crystal  space group  system  theory  softest optical mode frequency at q = 0 (negative if unstable) [cm^-1]
Bi2CaMg2  P-3m1  -1.5% strain applied along the [11-20] axis  SevenNet-0 (machine-learned potential)  50.26
CoNiRuTa  F-43m  -  PET-OMat-S (machine-learned potential)  147.8
Na2HCl  R-3m  -0.5% biaxial strain in the (10-10) plane  PBEsol+D3(BJ)  152.7
Cu2H2OS  Pm  +1.6% biaxial strain in (001), no Poisson relaxation  DFT (PBE)  -68.05
Ca2HfO6Sn  P4/mmm  -  SevenNet-0+D3(BJ) (machine-learned potential)  -126.6
AgCuAl2S4  I-4  -  MACE-MPA-0 (machine-learned potential)  48.24
CaO2Sr  R-3m  6 GPa  DFT (PBE)  146.1
Mo3InTe3  P63/m  -  DFT-LDA  40.12